Computed values

Calculations on an O atom (bonded to 1 In, 1 Ga and 2 Zn; 3.35 Å from the defect) at an O vacancy (charge 0; the missing O was bonded to 1 In, 2 Ga and 1 Zn; nearest metals Ga at 1.5 Å, Zn at 1.7 Å, Ga at 2.4 Å, In at 2.5 Å and In at 3.5 Å) in amorphous InGaZnO4 (cooled at 270 K/ps) with DFT (r2SCAN) (remark: not checked against measurements; a learned potential made the glass; with the core hole its sign may differ) yield an initial-state O 1s binding-energy shift (relative to its element's mean in the defect-free film) of -0.01 eV and an initial-state O 1s binding-energy shift (relative to the same atom without the defect) of -0.16 eV.